First-principles data

Q: What does HSE06@PBE give for Mo-site Nb in a sheet of zirconium molybdate (ZrMo2O8) (dopant: Nb, 25%)?
A: The net μ_spin per cell is 1 Bohr magnetons.

Q: What does r2SCAN meta-GGA give for O-site F (site 5 of 8) in MoVNbO8 (space group No. 8) (dopant: F, 6.25%)?
A: The net μ_spin per cell is 0.999 Bohr magnetons and the maximum spin magnetic moment on a single atom is 0.882 Bohr magnetons.

Task: estimate the r2SCAN meta-GGA result for Ga-site Si in a sheet of GaTeCl (1/12 substitution).
Answer: net μ_spin per cell 1 Bohr magnetons and maximum spin magnetic moment on a single atom 0.133 Bohr magnetons

Q: What does DFT (PBE) give for a neutral vacancy on the Ge sublattice in zirconium germanate (ZrGeO4) (space group No. 65) (24-atom simulation cell)?
A: The net μ_spin per cell is 4 Bohr magnetons and the maximum spin magnetic moment on a single atom is 1.048 Bohr magnetons.

Q: What does DFT-LDA give for a neutral vacancy on the Zr sublattice in ZrHfSi2O8 (space group No. 82) (60-atom simulation cell)?
A: The net μ_spin per cell is 3.998 Bohr magnetons and the maximum spin magnetic moment on a single atom is 0.364 Bohr magnetons.

Q: What does DFT (PBE) give for a neutral Al interstitial in AlCl3 (space group R-3c) (32-atom cell) (remark: doubtful)?
A: The net μ_spin per cell is 0.406 Bohr magnetons and the maximum spin magnetic moment on a single atom is 0.051 Bohr magnetons.

Task: estimate the PBE+U result for Li-site Co in LiGeTaO5 (space group No. 15) (1/4 substitution).
Answer: net μ_spin per cell 2 Bohr magnetons and maximum spin magnetic moment on a single atom 2.069 Bohr magnetons

Q: What does r2SCAN meta-GGA give for a substitutional Ga dopant in BC8 carbon (1/32 substitution)?
A: The net μ_spin per cell is 1 Bohr magnetons and the maximum spin magnetic moment on a single atom is 0.340 Bohr magnetons.

Task: estimate the DFT (PBE) result for a neutral S antisite on the Mo site in MoWS3Te (space group No. 156) (24-atom simulation cell).
Answer: net μ_spin per cell 0.000 Bohr magnetons and maximum spin magnetic moment on a single atom 0.000 Bohr magnetons

Q: What does mBJ give for a neutral vacancy on the Te sublattice in SnPbSTe (space group No. 160) (28-atom simulation cell) (remark: doubtful)?
A: The net μ_spin per cell is 0.251 Bohr magnetons and the maximum spin magnetic moment on a single atom is 0.019 Bohr magnetons.

Q: What does revTPSS give for Sc-site Pb in TaScSrBaO6 (space group No. 216) (1/4 substitution) (remark: doubtful)?
A: The net μ_spin per cell is 0.407 Bohr magnetons and the maximum spin magnetic moment on a single atom is 0.143 Bohr magnetons.

Q: What does HSE06 hybrid DFT give for a neutral Si vacancy (site 4 of 4) in silicon (Si) (space group No. 12) (48-atom simulation cell) (remark: doubtful)?
A: The net μ_spin per cell is 0.020 Bohr magnetons.

Q: What does LAK give for the neutral N self-interstitial in AlIn5N6 (space group No. 156) (36-atom simulation cell) (remark: doubtful: the moment doesn't fit the electron count, so bands are partly filled on this k-mesh)?
A: The net μ_spin per cell is 1.125 Bohr magnetons and the maximum spin magnetic moment on a single atom is 0.436 Bohr magnetons.

Task: estimate the DFT (PBE) result for N-site C (site 3 of 8) in Ge3Si3N8 (space group No. 6) (1/16 substitution).
Answer: net μ_spin per cell 0.999 Bohr magnetons and maximum spin magnetic moment on a single atom 0.353 Bohr magnetons

Q: What does WC give for N-site S (site 2 of 2) in Al5ScN6 (space group No. 12) (1/18 substitution) (remark: doubtful)?
A: The net μ_spin per cell is 0.000 Bohr magnetons and the maximum spin magnetic moment on a single atom is 0.000 Bohr magnetons.

Task: estimate the DFT (PBEsol) result for a neutral vacancy on the As sublattice (site 5 of 7) in Ga3B4As7 (space group No. 8) (42-atom simulation cell) (remark: doubtful: the moment doesn't fit the electron count, so bands are partly filled on this k-mesh).
Answer: net μ_spin per cell 1.409 Bohr magnetons and maximum spin magnetic moment on a single atom 0.262 Bohr magnetons